Calculated properties

We ran PET-OMAD-S (machine-learned potential) on Cl6 In1 Mg1 Rb1 [P312] (remark: without LO-TO splitting) and found that its highest zone-center phonon is 299 cm⁻¹.
We ran HSE on Ge1 Ni1 Pt1 Si1 [Pmc2_1] and found that its density of states within about 0.2 eV of the Fermi level is 0.172 states/eV per atom.